CrGaS<sub>2</sub> (space group R-3m, no. 166) by DFT-PBE -> ρ 4.19 g/cc, ΔE vs. competing phases 148 meV/atom, cohesion energy 3.71 eV per atom, DOS at the Fermi level 0.22 per eV per atom
Cd<sub>2</sub>PtEuGe (space group I4mm, no. 107) by DFT-r2SCAN -> max. atomic moment 6.79 μ_B, μ<sub>0M</sub> 0.00 T, modulus of the electron spin polarization P(E<sub>F</sub>) 0.0 %, energy of the lowest non-ferromagnetic order relative to the ferromagnetic state -3 meV per magnetic atom
Mn<sub>2</sub>HgO<sub>4</sub> (space group I4<sub>1</sub>/amd, no. 141) by DFT-r2SCAN -> ρ 7.29 g/cc, ΔE vs. competing phases 139 meV/atom, cohesion energy 4.19 eV per atom
Bi<sub>2</sub>LuO<sub>4</sub>Br (space group P4/mmm, no. 123) by DFT-HSE06 -> theoretical min. direct gap 2.79 eV